First-principles data

## ruthenium in P6_3/mmc, (0001) cleavage with Cr replacing Ru atoms at the fracture plane, 3.95 Cr per nm² or 1 per 4 primitive cells of the plane, neutral cell, cut between atomic planes 2.13 Å apart, with Cr on the relaxed surface after cleaving
r2SCAN results
remark: r2SCAN probably overstates the clean faces' magnetism
Bader charge of Cr: 0.77 e
shortest Cr-Ru distance: 2.631 Å
height of Cr above the outermost host atom: 0.07 Å
magnetic moment of Cr: 2.86 μB

## zirconium disilicide in Cmcm, Cr_i diffusion, axes c < a < b
r2SCAN results
Bader charge of Cr (in the lowest state): -0.13 e
magnetic moment of Cr (in the lowest state): 0 μB
relaxation volume (in the lowest state): 13.8 Å³
shortest Cr-Si distance (in the lowest state): 2.24 Å
shortest Cr-Zr distance (in the lowest state): 2.87 Å

## Ta4N3 in I4/mmm, Cr_i diffusion, vacancy-ordered rock-salt structure
r2SCAN results
Bader charge of Cr (in the lowest state): 0.07 e
magnetic moment of Cr (in the lowest state): 0 μB
relaxation volume (in the lowest state): 12.8 Å³
shortest Cr-N distance (in the lowest state): 2.19 Å
shortest Cr-Ta distance (in the lowest state): 2.25 Å